Calculations on Rb2ZnSnTe4 (#121) (uniaxial [001] strain of -1.5%, laterally clamped) with HSE yield an electron effective mass of 0.34 electron masses.
Calculations on Mg3Cd2Zn3S8 (#8) (under 12 GPa pressure) with r²SCAN yield an electron effective mass of 0.25 electron masses.
Calculations on NaFeSb2O6 (#146) with GGA-PBEsol (remark: not the ground state; doubtful: it relaxed to a cell whose proportions differ from the given one's by over 8%) yield an electron effective mass of 1.40 electron masses.
With HSE06+D3(BJ), we obtain for C4H3BrN2 (#14) (under 2 GPa pressure) an electron effective mass of 3.15 electron masses.
Calculations on half-Heusler TiPtGe (F-43m) (+2.4% biaxial strain in the (110) plane, other dimensions held) with MS2 (remark: doubtful) yield an electron effective mass of 0.59 electron masses.
With r2SCAN+rVV10, we obtain for AlBNP (#12) (constrained to the GaBNP lattice) an electron effective mass of 0.47 electron masses.
With MN12-L, we obtain for Mg2ZnBN3 (#194) an electron effective mass of 0.20 electron masses.
Calculations on Zn3P2O8 (#2) (uniaxially strained by -0.75% along [010]) with GGA-PBEsol yield an electron effective mass of 0.42 electron masses.